First-principles data

1. Mg at the Σ7 (321)[-111] symmetric tilt grain boundary in fcc Cu, substituting for Cu, 4.18 solute atoms per nm²: r2SCAN + Landauer transport (remark: this method missed its lab check on pure metals' clean boundaries; the solute changed the boundary's structure; may not be converged) impurity-induced excess boundary resistance (resistance × area) -0.006 fΩ m², Sharvin-corrected specific resistance 0.151 fΩ m², electron reflection coefficient R (mean) 14.7 %, Landauer conductance per unit area 0.9765 ×10¹⁵ S/m²
2. O at the Σ5(001) twist GB in fcc Al, at interstitial sites, 2.51 atoms nm⁻² of solute: PBEsol + Landauer transport (remark: the same calculation in r2SCAN missed its lab check on pure metals' clean boundaries; the solute changed the boundary's structure; may not be converged) impurity-induced excess boundary resistance (resistance × area) 0.111 fΩ m², Sharvin-corrected specific resistance 0.334 fΩ m², electron reflection coefficient R (mean) 34.0 %, Landauer conductance per unit area 1.018 ×10¹⁵ S/m²
3. magnesium at the (21-31) twin interface in hexagonal close-packed ruthenium, replacing Ru, 3.21 solute atoms per nm²: r2SCAN + Landauer transport (remark: this method missed its lab check on pure metals' clean boundaries; the solute changed the boundary's structure; may not be converged) impurity-induced excess boundary resistance (resistance × area) 0.199 fΩ m², Sharvin-corrected specific resistance 0.966 fΩ m², electron reflection coefficient R (mean) 59.4 %, Landauer conductance per unit area 0.6149 ×10¹⁵ S/m²
4. Co at the Σ9 (221)[1-10] symmetric tilt boundary in face-centred cubic Ir, replacing Ir, 1.13 solute atoms per nm²: PBEsol + Landauer transport (remark: the same calculation in r2SCAN missed its lab check on pure metals' clean boundaries; what a magnetic solute adds depends strongly on the functional; may not be converged) impurity-induced excess boundary resistance (resistance × area) 0.034 fΩ m², Sharvin-corrected specific resistance 0.644 fΩ m², electron reflection coefficient R (mean) 56.0 %, Landauer conductance per unit area 0.8697 ×10¹⁵ S/m²
5. bcc Mo Σ13(431)[-111] symmetric tilt GB with Sc solute, replacing Mo, 3.95 solute atoms per nm²: r2SCAN + Landauer transport (remark: this method missed its lab check on pure metals' clean boundaries; may not be converged) impurity-induced excess boundary resistance (resistance × area) 0.098 fΩ m², Sharvin-corrected specific resistance 0.908 fΩ m², electron reflection coefficient R (mean) 51.8 %, Landauer conductance per unit area 0.5701 ×10¹⁵ S/m²
6. Co substituting for Sc at the Σ5 (310)[001] symmetric tilt grain boundary in L12 Al3Sc, 0.95 solute atoms per nm²: r2SCAN + Landauer transport (remark: this method missed its lab check on pure metals' clean boundaries; may not be converged) impurity-induced excess boundary resistance (resistance × area) 0.32 fΩ m², Sharvin-corrected specific resistance 2.11 fΩ m², electron reflection coefficient R (mean) 55.0 %, Landauer conductance per unit area 0.2603 ×10¹⁵ S/m²
7. Cu at the symmetric Σ5 (310)[001] tilt GB in W (bcc), replacing W, 1.26 solute atoms per nm²: r2SCAN + Landauer transport (remark: this method missed its lab check on pure metals' clean boundaries; may not be converged) impurity-induced excess boundary resistance (resistance × area) 0.15 fΩ m², Sharvin-corrected specific resistance 1.29 fΩ m², electron reflection coefficient R (mean) 52.9 %, Landauer conductance per unit area 0.4102 ×10¹⁵ S/m²
8. Ti substituting for Al at the Σ5 (210)[001] symmetric tilt grain boundary in CsCl-type NiAl, 5.45 solute atoms per nm²: LAK + Landauer transport (remark: the same calculation in r2SCAN missed its lab check on pure metals' clean boundaries; may not be converged) impurity-induced excess boundary resistance (resistance × area) 0.551 fΩ m², Sharvin-corrected specific resistance 1.40 fΩ m², electron reflection coefficient R (mean) 58.7 %, Landauer conductance per unit area 0.4188 ×10¹⁵ S/m²
9. Zn segregated at the fcc Rh Σ5 (310)[001] symmetric tilt GB, replacing Rh, 1.09 solute atoms per nm²: PBEsol + Landauer transport (remark: the same calculation in r2SCAN missed its lab check on pure metals' clean boundaries; may not be converged) impurity-induced excess boundary resistance (resistance × area) 0.019 fΩ m², Sharvin-corrected specific resistance 0.562 fΩ m², electron reflection coefficient R (mean) 56.9 %, Landauer conductance per unit area 1.012 ×10¹⁵ S/m²
10. Ni on the Ti sublattice at the (113) twin in C54 TiSi<sub>2</sub>, 1.4 solute atoms per nm², with a the shortest axis and c the longest: PBEsol + Landauer transport (remark: the same calculation in r2SCAN missed its lab check on pure metals' clean boundaries; may not be converged) impurity-induced excess boundary resistance (resistance × area) 0.12 fΩ m², Sharvin-corrected specific resistance 1.78 fΩ m², electron reflection coefficient R (mean) 51.7 %, Landauer conductance per unit area 0.2903 ×10¹⁵ S/m²
11. substitutional Zn (Ni site) at the (011) twin boundary of NiSi in the MnP structure, number of solute atoms per unit GB area = 3.01 nm⁻²: PBEsol + Landauer transport (remark: the same calculation in r2SCAN missed its lab check on pure metals' clean boundaries; may not be converged) impurity-induced excess boundary resistance (resistance × area) 0.070 fΩ m², Sharvin-corrected specific resistance 1.85 fΩ m², electron reflection coefficient R (mean) 51.3 %, Landauer conductance per unit area 0.2775 ×10¹⁵ S/m²
12. Σ3 (111)[1-10] symmetric tilt grain boundary of CsCl-structured RuAl with substitutional Zn on Al sites, number of solute atoms per unit GB area = 6.49 nm⁻²: r2SCAN + Landauer transport (remark: this method missed its lab check on pure metals' clean boundaries; may not be converged) impurity-induced excess boundary resistance (resistance × area) -0.18 fΩ m², Sharvin-corrected specific resistance 1.33 fΩ m², electron reflection coefficient R (mean) 64.8 %, Landauer conductance per unit area 0.4883 ×10¹⁵ S/m²
13. θ-CuAl<sub>2</sub> (112)[1-10] symmetric tilt grain boundary with Zn replacing Al, number of solute atoms per unit GB area = 1.21 nm⁻²: r2SCAN + Landauer transport (remark: this method missed its lab check on pure metals' clean boundaries; may include another fault beside the boundary; a lower structure may exist; may not be converged) impurity-induced excess boundary resistance (resistance × area) -0.010 fΩ m², Sharvin-corrected specific resistance 0.578 fΩ m², electron reflection coefficient R (mean) 36.5 %, Landauer conductance per unit area 0.6310 ×10¹⁵ S/m²
14. Cu substituting for Si at the Σ3 (112)[1-10] symmetric tilt grain boundary of fluorite CoSi<sub>2</sub>, number of solute atoms per unit GB area = 0.96 nm⁻²: r2SCAN + Landauer transport (remark: this method missed its lab check on pure metals' clean boundaries; may not be converged) impurity-induced excess boundary resistance (resistance × area) 0.050 fΩ m², Sharvin-corrected specific resistance 1.76 fΩ m², electron reflection coefficient R (mean) 58.8 %, Landauer conductance per unit area 0.3344 ×10¹⁵ S/m²